Computed values

A sheet of VPO<sub>3</sub> (bilayer, parallel stacking, O above subsurface O) was studied in DFT (LDA) (remark: doubtful: the cells may be in different spin or electronic states, so their differences needn't come from the stated change), where its net magnetic moment μ equals 0.00 μ_B/atom.
AlFe2 (Fd-3m) was studied in LDA (VWN), where its net magnetic moment μ equals 0.87 μ_B/atom.
tetragonal MnFeCo<sub>2</sub>Ni<sub>2</sub> (P4mm) (1/1 superlattice) was studied in r²SCAN+rVV10, where its net magnetic moment μ equals 1.81 μ_B/atom.
tetragonal MnNi<sub>3</sub>Al<sub>4</sub> (P4/mmm) was studied in DFT-PBEsol, where its net magnetic moment μ equals 0.24 μ_B/atom.
L12 Ni<sub>3</sub>Pt (Pm-3m) was studied in revPBE, where its net magnetic moment μ equals 0.60 μ_B/atom. Experimentally, Ni3Pt (Pm-3m) has a saturation moment per atom of 0.415 μB (Cu3Au type, 0 K, ordered state).
Within DFT (LDA), a sheet of VTe2 (two layers, parallel, Te over V) is found to have a net magnetic moment μ of 0.00 μ_B/atom.
Within vdW-DF-C09, trigonal WVSeSTe<sub>2</sub> (P3m1) (2/2 superlattice) is found to have a net magnetic moment μ of 0.13 μ_B/atom.
Within DFT-PBE, a sheet of NiBr<sub>2</sub> (nickel dibromide) (180°-twisted bilayer, Br-on-Br stacking) is found to have a net magnetic moment μ of 0.67 μ_B/atom.